Y₂CoPt₃Al₄ (P4̄m2) was studied in r²SCAN, where its mean atoms-in-molecules (AIM) charge on Y equals 1.81 e, its mean atoms-in-molecules (AIM) charge on Co equals -1.18 e, its mean atoms-in-molecules (AIM) charge on Pt equals -3.23 e and its mean atoms-in-molecules (AIM) charge on Al equals 1.81 e.

Within r²SCAN, SrY₈ (Fmmm) is found to have a D(EF) of 1.06 per eV per atom.

Within r²SCAN, Y₂Cu₅Zn₅ (Pmmm) is found to have a volume of 15.5 Å³/atom.

SrLaNi₄Si₂ (P6̄m2) was studied in r²SCAN, where its mean atoms-in-molecules (AIM) charge on Sr equals 1.34 e, its mean atoms-in-molecules (AIM) charge on La equals 1.45 e, its mean atoms-in-molecules (AIM) charge on Ni equals -0.60 e and its mean atoms-in-molecules (AIM) charge on Si equals -0.20 e.

Within r²SCAN, Y₅In₂Sn (I4/mcm) is found to have a theoretical energy band gap of 0.00 eV.

Within r²SCAN, KBe₂InF₈ (C2/m) is found to have an electron effective mass m* of 0.96 mₑ.

RbCaRhCl6 (P312) was studied in HSE06, where its theoretical energy band gap equals 3.67 eV.

Within r2SCAN + SOC, Eu₂MgH₆ (P3̄m1) is found to have an orbital magnetic moment of europium with spins along c of -0.063 μ_B and a mL(Eu) with spins along the a direction of -0.064 μ_B.